Simulation summary

We ran hybrid DFT (HSE06) on the (110) Sc2RuNi surface (Fm-3m, cubic) (6.7 Å slab) and found that its density of states within about 0.2 eV of the Fermi level is 0.420 states/eV per atom.
We ran DFT (r2SCAN) on the (100) ZrCoSi surface (P4/nmm, tetragonal) (13.0 Å slab) and found that its density of states within about 0.2 eV of the Fermi level is 0.650 states/eV per atom.
We ran DFT (r2SCAN) on the (11-20) Zr2PtPdGa2 surface (P-6m2, hexagonal) (6.7 Å slab) and found that its density of states within about 0.2 eV of the Fermi level is 0.785 states/eV per atom.
When the (110) NiCu2Zn3 surface (P4/mmm, tetragonal) (3.7 Å slab) is calculated with MS1 (remark: doubtful), the density of states within about 0.2 eV of the Fermi level is 0.441 states/eV per atom.